First-principles data

At the r2SCANh level, Pt₃₁GeS₃₂ (Imm2, #44) shows a volume of 18.6 Å³/atom. According to r2SCAN+rVV10, lithium chromium oxide (Li₂Cr₂O₇) (P-3, #147) has a volume of 10.9 Å³/atom. According to r2SCAN+U, La₁₆Ni₇VO₂₄F₁₆ (P-1, #2) has a volume of 13.5 Å³/atom. At the r2SCAN+rVV10 level, cesium hafnium titanium arsenide (Cs₄HfTiAs₄) (I222, #23) shows a volume of 37.8 Å³/atom. At the r2SCAN+U level, KNiIO₆ (P312, #149) shows a volume of 14.3 Å³/atom. According to r2SCAN+rVV10, Pb2MgZn7Sn2O8 (P1) has a volume of 15.3 Å³/atom. According to r2SCAN, KGdO2 (R-3m) has a volume of 16.6 Å³/atom. According to r2SCAN, gallium vanadium oxide (GaVO₄) (Immm, #71) has a volume of 11.2 Å³/atom.